Simulation summary

r2SCAN ΔSCF on r2SCAN+rVV10 geometries run on pristine TiN (100) facet, N atom (bonded to 2 C and Zr, and to Ti of the surface; N-C 1.46 to 1.47 Å, N-Zr 2.33 Å, N-surface Ti 2.26 Å; one of 2 alike) of intact adsorbed ZrCp(NMe2)3, coverage 0.86 per nm² (remark: not checked against measurements) finished: initial-state part of the N 1s shift (relative to N bonded to 2 C and Zr in gaseous ZrCp(NMe2)3, after adding the adsorbate-free surface's work function) = 0.76 eV